{"formula": "ordered Sc₀.₁₂₅Ga₀.₈₇₅N", "sg": "Cm, #8", "case": "(001)-oriented surface, another cut", "xc": "r²SCAN", "specific surface energy [J/m^2]": 1.77}
{"formula": "In2 Mg1 N4 Sn1", "sg": "Pmn2₁, #31", "xc": "DD-RSH-CAM with spin-orbit coupling", "theoretical DD-RSH-CAM minimum direct gap minus fundamental gap [eV]": 0.00}
{"formula": "Bi3 F2 O4", "sg": "P4₂/mnm, #136", "xc": "r2SCAN+rVV10", "a-axis plasma frequency [eV]": 1.84, "Drude plasma frequency for E ∥ b [eV]": 1.84, "c-axis plasma energy ħω_p [eV]": 1.38, "maximum plasma frequency over all directions [eV]": 1.84}
{"formula": "C6 F2 Rb3", "sg": "P-3m1, #164", "xc": "r²SCAN", "K0 [GPa]": 62}